With DFT (PBEsol), we obtain for a neutral Ba interstitial in Ba4SrSn3O12 (Im-3m) (40-atom cell) a density of states within about 0.4 eV of the Fermi energy of 0.566 states/eV per atom.
Calculations on YZr2Zn (P4mm, tetragonal) with HSE06 hybrid DFT yield a density of states within about 0.4 eV of the Fermi energy of 0.785 states/eV per atom.
Calculations on W3Ir (Pm-3n) with HSE06 hybrid DFT yield a density of states within about 0.4 eV of the Fermi energy of 0.706 states/eV per atom.
With r²SCAN+D3(BJ), we obtain for Mg4CuO5 (I4/mmm) a density of states within about 0.4 eV of the Fermi energy of 0.105 states/eV per atom, a spin polarisation in the vicinity of the Fermi level of -86.41 % and a largest on-site spin moment of 0.649 Bohr magnetons.
Calculations on Mn2Pd3Ag4Au2 (C2/m, monoclinic) with DFT (PBEsol) yield a density of states within about 0.4 eV of the Fermi energy of 0.386 states/eV per atom, a spin polarisation in the vicinity of the Fermi level of -26.04 %, a largest on-site spin moment of 4.036 Bohr magnetons and a ΔH_mix relative to Mn2Pd3Au6 (C2/m) and Mn2Pd3Ag6 (C2/m) of -20.55 meV atom⁻¹.
Calculations on Hf6ZrCN6 (R3m) with AM05 yield a density of states within about 0.4 eV of the Fermi energy of 0.288 states/eV per atom.
With DFT (PBEsol), we obtain for an erbium substitutional on iridium in rutile-type IrO2 (sublattice concentration 1/8) a density of states within about 0.4 eV of the Fermi energy of 0.660 states/eV per atom, a spin polarisation in the vicinity of the Fermi level of -23.10 %, a M_tot per cell of 3.494 Bohr magnetons and a largest on-site spin moment of 2.839 Bohr magnetons.
Calculations on the Zr_{Ti} defect in TiPd2 (I4/mmm, tetragonal) (1-in-9 replacement) with N12 yield a density of states within about 0.4 eV of the Fermi energy of 0.661 states/eV per atom.
Calculations on a neutral Mo vacancy (next to 3 Se and 3 Te) in a sheet of ZrMo2Se4Te2 (27-atom cell) with DFT (PBEsol) yield a density of states within about 0.4 eV of the Fermi energy of 0.458 states/eV per atom.
Calculations on the Cd_{Mg} defect in MgHfBi (I4/mmm, tetragonal) (10% Cd-doped) with v2-sregTM yield a density of states within about 0.4 eV of the Fermi energy of 0.455 states/eV per atom.
With WC, we obtain for the Au_{Ag} defect (next to 10 Ag and 2 Ni) in NiAg8 (I4/mmm, tetragonal) (1-in-24 replacement) a density of states within about 0.4 eV of the Fermi energy of 0.445 states/eV per atom.
Calculations on the Mn_{Fe} defect in Zr3FeSi3 (C2/m, monoclinic) (1-in-6 replacement) with r2SCAN meta-GGA yield a density of states within about 0.4 eV of the Fermi energy of 0.489 states/eV per atom.
Calculations on the Cu_{Se} (q = 0) defect in Cu4CrSe4 (I-42m, tetragonal) (36-atom simulation cell) with DFT (PBEsol) yield a density of states within about 0.4 eV of the Fermi energy of 0.448 states/eV per atom, a spin polarisation in the vicinity of the Fermi level of 88.29 %, a M_tot per cell of 9 Bohr magnetons and a largest on-site spin moment of 2.788 Bohr magnetons.
With WC, we obtain for the S_{P} defect (next to 2 Pd and 2 Si) in PdSi2P3 (Imm2, orthorhombic) (1-in-15 replacement) (remark: doubtful: the average over energy may be far from the value at the Fermi level itself, and can even change the other way) a density of states within about 0.4 eV of the Fermi energy of 0.169 states/eV per atom.
Calculations on the Cd_{Ti} defect in B1 titanium carbide (1-in-16 replacement) with r²SCAN+D3(BJ) yield a density of states within about 0.4 eV of the Fermi energy of 0.205 states/eV per atom.
Calculations on the V_{W} (q = 0) defect in W2Si (I4/mcm, tetragonal) (24-atom simulation cell) with HSE06 hybrid DFT yield a density of states within about 0.4 eV of the Fermi energy of 0.396 states/eV per atom.
Calculations on Cs2AgPbCl6 (I4/m) with r2SCAN meta-GGA yield a density of states within about 0.4 eV of the Fermi energy of 0.164 states/eV per atom.
With TPSS, we obtain for TaNiSi (P-62m, hexagonal) a density of states within about 0.4 eV of the Fermi energy of 0.663 states/eV per atom.
With HSE06 hybrid DFT, we obtain for Ti6CN5 (P-3m1, trigonal) a density of states within about 0.4 eV of the Fermi energy of 0.294 states/eV per atom.
Calculations on Sb substituting for Si in Ag2CuSiS4 (I-4) (1 in 4) with r²SCAN+SOC yield a density of states within about 0.4 eV of the Fermi energy of 0.540 states/eV per atom.
With HSE06 hybrid DFT, we obtain for a neutral Ga vacancy (site 2 of 3) in Zr4PtGa3 (Pmm2) (32-atom cell) a density of states within about 0.4 eV of the Fermi energy of 0.561 states/eV per atom.
With HSE06+D3(BJ), we obtain for a neutral S-on-Sn antisite (site 1 of 3) in TiSn3NbS10 (P3m1) (45-atom cell) a density of states within about 0.4 eV of the Fermi energy of 0.170 states/eV per atom.
Calculations on the N_{i} (q = 0) defect in Mg2RhIn3 (Pmma, orthorhombic) (24-atom simulation cell) with AM05 yield a density of states within about 0.4 eV of the Fermi energy of 0.334 states/eV per atom.
With SG4, we obtain for La2PdCu3Zn4 (P-4m2, tetragonal) a density of states within about 0.4 eV of the Fermi energy of 0.673 states/eV per atom.
With HISS, we obtain for the Bi_{Se} defect (site 2 of 5) in Pt5SSe5Te4 (P3m1, trigonal) (1-in-15 replacement) a density of states within about 0.4 eV of the Fermi energy of 0.203 states/eV per atom.
With DFT (PBEsol), we obtain for Fe4Co4Ni5 (I4/m, tetragonal) a density of states within about 0.4 eV of the Fermi energy of 0.947 states/eV per atom, a spin polarisation in the vicinity of the Fermi level of -53.16 % and a largest on-site spin moment of 2.678 Bohr magnetons.
With HSE06 hybrid DFT, we obtain for the Cl_{C} defect in Ti2GaC MAX phase (1-in-8 replacement) a density of states within about 0.4 eV of the Fermi energy of 0.315 states/eV per atom.
With r²SCAN+SOC, we obtain for the Na_{Sr} defect in Sr2N2I (P-1, triclinic) (1-in-12 replacement) a density of states within about 0.4 eV of the Fermi energy of 0.411 states/eV per atom.
Calculations on SrMg11Ni (C2/m) with r²SCAN+rVV10 yield a density of states within about 0.4 eV of the Fermi energy of 0.514 states/eV per atom.
With DFT (PBEsol), we obtain for the Co_{Ni} (q = 0) defect in Fe4Co3Ni (Pmmm, orthorhombic) (32-atom simulation cell) a density of states within about 0.4 eV of the Fermi energy of 0.950 states/eV per atom, a spin polarisation in the vicinity of the Fermi level of -67.33 %, a M_tot per cell of 67.77 Bohr magnetons and a largest on-site spin moment of 2.744 Bohr magnetons.
Calculations on the V_{Pd} (q = 0) defect (4-fold site) in YPd3Al2 (P63/mmc, hexagonal) (36-atom simulation cell) with HSE06 hybrid DFT yield a density of states within about 0.4 eV of the Fermi energy of 0.380 states/eV per atom.
With HSEsol, we obtain for the Cr_{Al} (q = 0) defect in ZrCr2Al4 (I4/mmm, tetragonal) (28-atom simulation cell) a density of states within about 0.4 eV of the Fermi energy of 0.437 states/eV per atom.